Crystal	Symmetry	System	Method	Result
CuAl5	-	(001) slab, about 13 Å thick ({111} on the underlying cubic axes)	DFT (LDA)	lattice constant a 2.793 Å; lattice constant b 4.815 Å; mean distance to the nearest neighbour 2.644 Å; height between the outermost atoms 11.70 Å
Al2CS	R3m	-	DFT-PBEsol	lattice constant a 3.438 Å; lattice constant c 18.05 Å
ordered WS0.25Se1.75	P3m1	Ta replacing W (Ta_W) (site 3 of 4), 1 in 12	PBE+D3(BJ)	lattice constant a 3.280 Å; lattice constant c 25.24 Å; mean distance from the doped site to its 6 nearest neighbours 2.512 Å; change in volume per atom 0.255 %
Ti3Ta2Si3	Ama2	As substituting for Si (site 3 of 3), 1 in 12	DFT-r2SCAN	lattice constant a 5.175 Å; lattice constant b 7.484 Å; lattice constant c 12.96 Å; mean distance from the doped site to its 11 nearest neighbours 2.774 Å; change in volume per atom 0.300 %